{"formula": "rutile SnO2", "sg": "P42/mnm", "case": "Y on Sn's site, charge -1, atom: Sn with 6 O at 2.02 to 2.08 Å, 3.2 Å from the defect", "xc": "PBEsol ΔSCF on r2SCAN geometries", "remark": "such values missed their lab check, which had only other elements", "Sn 3d core-level binding energy shift from the defect-free crystal [eV]": -0.51}